{"compound": "SiH3SiHSiH3 adsorbed on Co/Si-terminated CoSi(100) precovered with 1.9 (Cp) per nm²", "system": "1.56 nm² cell", "method": "rev-vdW-DF2", "shortest bond from adsorbate Si to surface Co [Å]": 2.29, "shortest bond from adsorbate Si to surface Si [Å]": 2.65, "shortest bond from adsorbate H to surface Co [Å]": 1.54, "longest Si-H bond length within the adsorbate [Å]": 1.82, "longest Si-Si bond length within the adsorbate [Å]": 2.42}